Calculated properties

orthorhombic FeAl3Si2(100) with a bcc Li(110) overlayer, coincidence cell 3 by r2SCAN+rVV10 → work of separation 1.89 J/m², shortest distance across 2.49 Å, contact potential -1.26 eV
cubic CaO(100) with a cubic ZnSe(110) overlayer by r2SCAN+rVV10 → work of separation 0.440 J/m², shortest distance across 1.96 Å, interface dipole 1.51 eV
I4/mmm In(001) on P63/mmc Nb2AlC(10-10) by r2SCAN+rVV10 → work of separation 1.86 J/m², shortest distance across 2.46 Å, contact potential -0.101 eV
cubic CaSe(100) with a cubic TiN(100) overlayer by r2SCAN+rVV10 (remark: this method failed a lab check: work of separation) → work of separation 0.521 J/m²
P42/mnm MgF2(100) on I4/mmm XeF2(110) by r2SCAN+rVV10 → work of separation 0.313 J/m², shortest distance across 2.11 Å, interface dipole 1.62 eV
P41212 Ti5Si4(100) on P63/mmc Tb(10-11) by r2SCAN+rVV10 → work of separation 3.11 J/m², shortest distance across 2.81 Å, contact potential 0.557 eV
Cmc21 K2Se3(110) on Fm-3m Cs2TeCl6(111) by r2SCAN+rVV10 → work of separation 0.227 J/m², shortest distance across 3.23 Å, interface dipole 0.412 eV
Pm-3m CuAu3(100) on P4mm BaTiO3(100) by r2SCAN+rVV10 (remark: this method failed a lab check: work of separation) → work of separation 1.37 J/m²
P-3m1 SrZn2P2(0001) on P42/nmc ZrO2(101) by r2SCAN+rVV10 → work of separation 0.788 J/m², shortest distance across 2.00 Å, interface dipole 0.345 eV
rhombohedral KErS2(10-11) with a monoclinic Cu2GeS3(010) overlayer by r2SCAN+rVV10 → work of separation 0.467 J/m², shortest distance across 2.27 Å, interface dipole 1.98 eV
α-AlAsO4(0001) with a tetragonal TaO2(100) overlayer by r2SCAN+rVV10 (remark: this method failed a lab check: work of separation) → work of separation 1.35 J/m²
cubic GeTe(111) with a hexagonal Al5C3N(0001) overlayer, coincidence cell 2 by r2SCAN+rVV10 → work of separation 0.484 J/m², shortest distance across 2.71 Å, interface dipole -0.642 eV